Computed values

CaAs$_2$ (space group P2$_1$/m) | r2SCAN | VRH Poisson's ratio 0.238 | speed of sound (longitudinal, polycrystalline) 4.538 km s⁻¹ | S-wave velocity of the polycrystalline material 2.662 km s⁻¹ | θ$_D$ from elastic constants 308.5 K
Mg2C (space group Fm-3m), +1.5% biaxial strain in the (110) plane | PBEsol | strain-induced change in total energy 3.995 meV/atom | average in-plane normal stress (+ tensile, − compressive) 3.147 GPa